Q: What does r2SCAN give for the (103) surface of CaB2C2 in I4/mcm, No. 140 (BC-terminated, with Ca beneath)?
A: The surface energy is 1.51 J/m2.

Q: What does r2SCAN give for the (012) surface of CoNi3Si4 in P21/m (ending in 4 Si over CoNi3)?
A: The surface energy is 1.83 J/m2.

Q: What does r2SCAN give for the (10-10) surface of Bi3(TeO6)(BO3) in P63, No. 173 (terminated by 2 O, with O beneath)?
A: The surface energy is 0.88 J/m2.

Q: What does r2SCAN give for the (103) surface of SrAg2Al5 in Immm, No. 71 (Ag-terminated, with 2 Al beneath)?
A: The surface energy is 0.83 J/m2.

Q: What does r2SCAN give for the (103) surface of Ba3Sc2O6 in I4/mmm, No. 139 (Ba-terminated, with 2 O beneath)?
A: The surface energy is 0.97 J/m2.

Task: estimate the r2SCAN result for the (021) surface of TmNiGa2 in Cmcm, No. 63 (Tm-terminated, with Ga beneath).
Answer: surface energy 1.53 J/m2

Task: estimate the r2SCAN result for the (010) surface of BaSr(O2)2 in C2/m (ending in BaSr(O2)2 over BaSr(O2)2).
Answer: surface energy 0.51 J/m2

Task: estimate the r2SCAN result for the (20-1) surface of VP2 in C2/m (ending in P over P and V).
Answer: surface energy 1.46 J/m2

Q: What does r2SCAN give for the (10-10) surface of LaGa2 in P6/mmm, No. 191 (terminated by a half layer of La, with Ga beneath)?
A: The surface energy is 1.33 J/m2.

Q: What does r2SCAN give for the (102) surface of TiNbIr2 in P4/mmm (ending in Ir over TiNb)?
A: The surface energy is 2.19 J/m2.

Task: estimate the r2SCAN+rVV10 result for the (110) surface of olivine-type Ca2SiSe4 (Se-terminated, with Se beneath).
Answer: surface energy 0.80 J/m2

Task: estimate the r2SCAN result for the (110) surface of barium zinc fluoride in Cmc21, No. 36 (F-terminated, with Zn beneath).
Answer: surface energy 0.56 J/m2